Q: What does hybrid DFT (HSE06) give for CaRb2H2F2 (#139)?
A: The calculated band gap is 5.09 eV.

Task: estimate the hybrid DFT (HSE06) result for TiGd15O24 (#148).
Answer: calculated band gap 2.37 eV

Task: estimate the DFT (r2SCAN) result for VNb7N12 (#6).
Answer: calculated band gap 0.00 eV

Q: What does hybrid DFT (HSE06) give for Zn4Se3Cl2 (#119)?
A: The calculated band gap is 2.98 eV.

Q: What does hybrid DFT (HSE06) give for In2SeS2 (#160)?
A: The calculated band gap is 1.25 eV.

Q: What does hybrid DFT (HSE06) give for RbInTeSe (R3m)?
A: The calculated band gap is 1.22 eV.

Task: estimate the hybrid DFT (HSE06) result for PbCe2ThGe4O16 (P1).
Answer: calculated band gap 2.73 eV

Task: estimate the hybrid DFT (HSE06) result for CsNaS (P63/mmc).
Answer: calculated band gap 3.17 eV

Task: estimate the r2SCANh result for Mg16Sb8N23F (#1).
Answer: calculated band gap 2.37 eV

Q: What does r2SCANh give for Al2RuCa (#63)?
A: The calculated band gap is 0.00 eV.

Q: What does HSEsol give for Zr2TeO6 (#14)?
A: The calculated band gap is 4.44 eV.

Task: estimate the hybrid DFT (HSE06) result for GdRu15RhGe15 (R3).
Answer: calculated band gap 0.22 eV

Q: What does DFT (r2SCAN) give for Mo7Ti2KS18 (#187)?
A: The calculated band gap is 0.00 eV.

Task: estimate the G0W0 with spin-orbit coupling result for ST12 Ge.
Answer: calculated band gap 0.91 eV

Q: What does r2SCAN+rVV10 give for BiCa2At (#194)?
A: The calculated band gap is 1.20 eV.

Q: What does HSE06 with spin-orbit coupling give for Cu2Li2SiTe3Se (#8)?
A: The calculated band gap is 0.14 eV.

Q: What does hybrid DFT (HSE06) give for Be2HfMg3B26 (#2)?
A: The calculated band gap is 1.05 eV.

Task: estimate the an optimally tuned hybrid with spin-orbit coupling result for Al2CdSiSb4 (#121).
Answer: calculated band gap 1.32 eV

Q: What does DFT (r2SCAN) give for CaRhPd6 (P63/mmc)?
A: The calculated band gap is 0.00 eV.

Task: estimate the DFT (r2SCAN) result for Nb6As7 (P-6m2).
Answer: calculated band gap 0.00 eV

Q: What does hybrid DFT (HSE06) give for Ga3AsSe3 (#8)?
A: The calculated band gap is 1.31 eV.
Experiment gives Ga2.25As0.75Se2.25 (alloy, sphalerite, F-43m) a band gap of 1.7 eV (conductivity and Hall vs temperature).

Task: estimate the hybrid DFT (HSE06) result for AlGa3Sm4Sr4O16 (#99) (remark: 4f levels left out).
Answer: calculated band gap 3.40 eV

Q: What does hybrid DFT (HSE06) give for In31CuP31I (#160)?
A: The calculated band gap is 1.21 eV.

Task: estimate the r2SCAN+rVV10 result for AlNH3PO4 (#143).
Answer: calculated band gap 5.74 eV